{"formula": "In3AgGa4S8", "sg": "P4/m", "xc": "PBEsol", "reflectivity at 589 nm [%]": 26.16, "589 nm refractive index": 2.973, "193 nm refractive index": 1.853, "extinction coefficient at 193 nm": 1.903}